With DFT-LDA, we obtain for tetragonal MnSe in I-4m2 a net magnetization of 0.00 μB per atom.
Calculations on orthorhombic Sn2SbVO6 in Pmm2 (same cell size and shape as Pb2SbVO6) with DFT (PBEsol) yield a net magnetization of 0.12 μB per atom.
With DFT (PBE), we obtain for tetragonal Co2Ti2Ba2As4O in I4/mmm (+1.2% equibiaxial strain in (001)) a net magnetization of 0.13 μB per atom.
With DFT (PBEsol), we obtain for trigonal Ru2CrTaN4 in P3m1 a net magnetization of 0.20 μB per atom.
Calculations on monoclinic Fe3Mn in P2/m with PW91 yield a net magnetization of 1.82 μB per atom.
With DFT-LDA, we obtain for monoclinic Mn2Cd2SeTe3 in Cm a net magnetization of 1.25 μB per atom.
Calculations on hexagonal Fe3LaSi2 in P6/mmm with rSCAN yield a net magnetization of 0.00 μB per atom.
Calculations on tetragonal InCo6ScN2 in P4/mmm (-2% equibiaxial strain in (001)) with DFT (PBEsol) yield a net magnetization of 0.48 μB per atom.
With r2SCAN meta-GGA, we obtain for Ba2Y2Ni4O11 in Cmmm a net magnetization of 0.21 μB per atom.
With r2SCAN meta-GGA, we obtain for KLaNbRuO6 in F-43m (-1.5% uniaxial strain along [111]) (remark: doubtful) a net magnetization of 0.10 μB per atom.
With HSEsol, we obtain for tetragonal FeNaS2 in P41212 a net magnetization of 0.00 μB per atom.
Calculations on MgFe2O4 in Fd-3m with HSE06 hybrid DFT (remark: not the ground state) yield a net magnetization of 1.43 μB per atom. Measurements on MgFe2O4 (Fd-3m) find a saturation moment per atom of 0.157 μB (spinel).
With DFT (PBE), we obtain for MoCo in P-6m2 (on the lattice of MoRu) a net magnetization of 0.46 μB per atom.
Calculations on hexagonal BiInCo4 in P-6m2 with WC yield a net magnetization of 0.61 μB per atom.
Calculations on rhombohedral Fe2PBr in R-3m with r2SCAN meta-GGA yield a net magnetization of 0.51 μB per atom.
With DFT (PBEsol), we obtain for tetragonal CrHfC2 in P4/mmm (remark: not the ground state) a net magnetization of 0.39 μB per atom.